Simulation summary

## non-crystalline In–Ga–Zn oxide with [In]:[Ga]:[Zn] = 3:1:2, Zn atom (bonded to 4 O; 3.94 Å from the defect) at an O vacancy holding two H (charge 0; as two H on metals; the missing O was bonded to 2 In, 1 Ga and 1 Zn; nearest metals In at 2.0 Å, In at 2.2 Å, Ga at 2.3 Å, Zn at 2.8 Å and Ga at 3.3 Å)
DFT-r2SCAN results
remark: such values missed their lab check; a learned potential made the glass; includes a lasting rearrangement of the glass
quadrupole coupling C_Q of ⁶⁷Zn: 14.2 MHz
field-gradient asymmetry η: 0.83